Within r²SCAN+rVV10 shifted to the HSE06 gap, AgCl6KTl (C2) is found to have a refractive index at 589 nm in a direction 32° from the a axis of 1.66, a refractive index at 38° from [001] at a wavelength of 589 nm of 2.09 and a refractive index n_b at 589 nm of 2.24. CrPaO5 (C2) was studied in r²SCAN shifted to the HSE06 gap, where its refractive index n_b at 589 nm equals 2.65, its n (E ∥ c, λ = 589 nm) equals 2.74 and its index of refraction for 589 nm light polarized perpendicular to the bc-plane equals 3.41. Within r²SCAN+rVV10 shifted to the HSE06 gap, BaCeAgS3 (Cmcm) is found to have a refractive index n along [100] at λ = 589 nm of 2.33, a refractive index n_b at 589 nm of 2.26 and a n (E ∥ c, λ = 589 nm) of 2.30. TlHgInCl2 (P21/m) was studied in r²SCAN+rVV10 shifted to the HSE06 gap, where its refractive index at 589 nm in a direction 35° from the a axis equals 2.81, its refractive index at 30° from [001] at a wavelength of 589 nm equals 3.21 and its refractive index n_b at 589 nm equals 3.23. F7O5V4 (P1) was studied in r²SCAN+U shifted to the HSE06 gap, where its refractive index at 38° from [001] at a wavelength of 589 nm equals 1.91, its refractive index at 56° from [001] at a wavelength of 589 nm equals 2.17 and its refractive index at 589 nm in a direction 17° from the a axis equals 2.23. Bi2CeLi3 (P-3m1) was studied in r²SCAN shifted to the HSE06 gap, where its n_o(589 nm) equals 4.19 and its n (E ∥ c, λ = 589 nm) equals 3.72. Within r²SCAN+U+rVV10 shifted to the HSE06 gap, Cl7Mn2Tl2 (C2/m) is found to have a refractive index at 589 nm in a direction 39° from the a axis of 1.96, a refractive index at 589 nm in a direction 6° from the b axis of 2.05 and a refractive index at 21° from [001] at a wavelength of 589 nm of 2.36. FrNa2S4Sb (I-42m) was studied in r²SCAN+rVV10 shifted to the HSE06 gap, where its n_o(589 nm) equals 2.08 and its n (E ∥ c, λ = 589 nm) equals 2.06. Within r²SCAN shifted to the HSE06 gap, Ba2CuO6Te (I4/mmm) is found to have a n_o(589 nm) of 2.24 and a n (E ∥ c, λ = 589 nm) of 2.07. Within r²SCAN shifted to the HSE06 gap, Ho3NOSe2 (C2/m) is found to have a refractive index at 589 nm in a direction 39° from the a axis of 2.50, a refractive index at 47° from [001] at a wavelength of 589 nm of 2.57 and a refractive index n_b at 589 nm of 2.59. AsKO8P2 (P-3) was studied in r²SCAN shifted to the HSE06 gap, where its n_o(589 nm) equals 1.63 and its n (E ∥ c, λ = 589 nm) equals 1.68. Within r²SCAN+U shifted to the HSE06 gap, Li4NiO6Pt (C2) is found to have an index of refraction at 589 nm for light polarized perpendicular to the ab-plane of 2.54, a refractive index n_b at 589 nm of 2.92 and a refractive index n along [100] at λ = 589 nm of 2.97. Within r²SCAN shifted to the HSE06 gap, BaClF2Na (P4mm) is found to have a n_o(589 nm) of 1.54 and a n (E ∥ c, λ = 589 nm) of 1.51. Within r²SCAN shifted to the HSE06 gap, F8HgLi2Sn (Cmmm) is found to have a refractive index n along [100] at λ = 589 nm of 1.49, a refractive index n_b at 589 nm of 1.58 and a n (E ∥ c, λ = 589 nm) of 1.52. MnB2S4O16 (P21/c) was studied in r²SCAN+U shifted to the HSE06 gap, where its refractive index at 589 nm in a direction 47° from the a axis equals 1.58, its refractive index n_b at 589 nm equals 1.59 and its refractive index at 18° from [001] at a wavelength of 589 nm equals 1.61. Within r²SCAN+rVV10 shifted to the HSE06 gap, Ba2InTe5Ti (Cmc21) is found to have a refractive index n along [100] at λ = 589 nm of 3.92, a refractive index n_b at 589 nm of 3.36 and a n (E ∥ c, λ = 589 nm) of 3.50.